Simulation summary

YAu$_2$Si$_2$ in I4/mmm by r2SCAN + Boltzmann transport (remark: this method missed its lab check) → electron mean free path at 295 K, as ρλ over the phonon-limited resistivity (along a) 9.71 nm, electron mean free path at 295 K, as ρλ over the phonon-limited resistivity (along c) 8.84 nm, current-weighted electron mean free path at 295 K (along a) 10.4 nm, current-weighted electron mean free path at 295 K (along c) 9.23 nm